a free-standing (010) film of 2 cation layers cut from non-polar orthorhombic (Pbcn) HfO2, indexed on a 4.9 × 5.7 × 5.2 Å cell, bare; HSE06 on r2SCAN+rVV10 geometries (remark: this method missed its lab check; the k-mesh can miss a band edge); bulk-referenced ionization potential (average of the two surfaces) 8.61 eV
a free-standing (001) film of 6 cation layers cut from monoclinic (P21/c) ZrO2, with 2 H2O taken up on each face per 27 Å² cell; one-shot HSE06 on r2SCAN+rVV10 orbitals and geometries (remark: this method missed its lab check; sensitive to the arrangement of H; the k-mesh can miss a band edge); bulk-referenced ionization potential (average of the two surfaces) 7.12 eV